* Ti3MoC3N in R3m, no. 160, (11-20) surface plane, 6.0-Å-thick slab: DFT (LDA) DOS within ~0.2 eV of E_F 0.526 states/eV per atom